Calculated properties

crystal & system & functional & remark & thermochemical threshold at 0 K [eV] \\
\hline
gas-phase electron-impact dissociative ionization MoH$_{2}$F + e⁻ → H⁺ + MoHF + 2e⁻ & - & B2GP-PLYP-D3(BJ)//ωB97X-D3(BJ) & not checked against measurements & 16.08 \\
the gas-phase dissociative ionization e⁻ + GeH2(CF3) → GeH2 + CF3⁺ + 2 e⁻ & - & ωB97M-V//ωB97X-D3(BJ) & not checked against measurements & 10.98 \\
gas-phase ion-pair formation e⁻ + NMe3 → NMe2⁺ + CH3⁻ + e⁻ & parent molecule: trimethylamine & PBE0-D3(BJ)//ωB97X-D3(BJ) & not checked against measurements; a ground state's spin is unsure; the ion is taken intact, though it has a lower isomer & 11.92 \\
gas-phase ion-pair dissociation e⁻ + InHBr$_{2}$ → InBr$_{2}$⁺ + H⁻ + e⁻ & - & ωB97M-V//ωB97X-D3(BJ) & not checked against measurements & 9.85 \\
the gas-phase dissociative ionization e⁻ + CuCp(NH3) → CuCp + NH3⁺ + 2 e⁻ & - & ωB97M-V//ωB97X-D3(BJ) & not checked against measurements & 11.53 \\
the gas-phase dissociative ionization e⁻ + YCl3(C2H4) → YCl3 + C2H4⁺ + 2 e⁻ & - & B2GP-PLYP-D3(BJ)//ωB97X-D3(BJ) & not checked against measurements & 11.14 \\
the gas-phase ion-pair formation e⁻ + SiClBr2I → SiClBr2⁺ + I⁻ + e⁻ & - & r2SCAN-D4//ωB97X-D3(BJ) & not checked against measurements & 7.65 \\
gas-phase electron-impact dissociative ionization B(GeH$_{3}$)Cl$_{2}$ + e⁻ → Cl⁺ + B(GeH$_{3}$)Cl + 2e⁻ & - & r2SCAN-D4//ωB97X-D3(BJ) & not checked against measurements & 18.00 \\